Calculated properties

According to r2SCAN, a neutral F interstitial in Cs2CoS2F (P-3m1) (24-atom cell) (remark: doubtful) has a net spin magnetisation per cell of 1 μ_B.
According to PBEsol, the Ta3W2Mo3(010) surface (Immm) (11.2-Å-thick slab) has a calculated E_gap of 0.00 eV.
At the OFR2 level, a B_i^× center in CaYIr4 (F-43m) (24-atom supercell, referenced to the pure elements) (remark: doubtful: it includes the strain energy of another functional's geometry) shows a formation enthalpy of 1.36 eV.
At the AM05 level, Sn substituting for Pd in Pd2In3 (P-3m1) (1 in 12) (remark: doubtful: it includes the strain energy of another functional's geometry) shows a substitution energy of 1.99 eV.
According to PBEsol, Na2Li2MgZnTe4 (Cm) has a CBM effective mass of 0.16 m_0.
At the vdW-DF3-opt1 level, a Bi_Te center (next to 1 In and 2 Sc) in ScInTe3 (Cc) (1 out of 18) shows a calculated HOMO-LUMO energy gap ΔE_HL of 0.000 eV.
At the LDA level, a Nb_Al center in AlN (1 out of 24) shows a net spin magnetisation per cell of 1.998 μ_B.
According to LDA, a Ge_Cd^× center in Cu2CdGeSe4 (Pc) (32 atoms per supercell) has a calculated HOMO-LUMO energy gap ΔE_HL of 0.197 eV.
At the BEEF-vdW level, tetra-auricupride (AuCu) shows a DOS within ~0.4 eV of E_F of 0.297 states/eV per atom.
According to PBEsol, the (100) surface of RbNaZnS2 (C2/c) (10.1 Å film) has a specific surface energy of 0.51 J m⁻².
At the r2SCAN level, As substituting for Se (site 2 of 3) in HgZn2Se3 (Cc) (1 in 18) shows a calculated largest E_g near the Fermi energy of 0.775 eV and a calculated HOMO-LUMO energy gap ΔE_HL of 0.000 eV.
According to PBEsol, the MoCo5(10-10) surface (P-62m) (7.5-Å-thick slab) has a specific surface energy of 3.26 J m⁻².